r²SCAN on HSE06 geometries run on InGaZnO4 (IGZO) [P2/m, no. 10], complex formed by Hf replacing In and a Ga monovacancy, Ga and Zn ordered in rows, charge -1, spin 1/2, on the In site with 6 O at a mean 2.19 Å, about C1 symmetry, nucleus: O with 2 Ga at 1.89 to 1.91 Å and 1 Zn at 2.00 Å, 2.59 Å from the atom with the most spin finished: ¹⁷O quadrupole coupling constant = 4.71 MHz, atomic spin population (Voronoi partitioning) = 0.045 electrons
transition-state theory on optB88-vdW//r²SCAN+rVV10 run on a-SiO2 with a surface OH coverage of 4.1 per nm², reaction O-H* + WCl5 → O-WCl4* + HCl at a full inhibitor layer of acetic acid (bound by AcOH + OH* → C2H3O2* + H2O; 3.4 per nm²), A = 1.45 nm², P = 10 Pa (remark: not checked against measurements; one patch of a glass that a learned potential made; the slab has a lower form; with estimated vibrations) finished: log10 of the site-normalized net reaction rate in s⁻¹ at 250 °C, with competing channels neglected = -12.9, log10 of the site-normalized net reaction rate in s⁻¹ at 400 °C, with competing channels neglected = -10.1, log10 of the site-normalized net reaction rate in s⁻¹ at 550 °C, with competing channels neglected = -8.2